Calculated properties

| formula | symmetry | case | theory | remark | surface energy [J/m2] |
|---|---|---|---|---|---|
| ordered Ga0.5Al0.5N(11-20) surface | R-3m | 5.8 Å thick layer | DFT (PBEsol) | - | 2.45 |
| ilmenite-type MnNiO3(0001) surface | - | 18.2 Å thick layer | DFT (PBEsol) | not the ground state; doubtful: it includes the strain energy of another functional's geometry | 1.03 |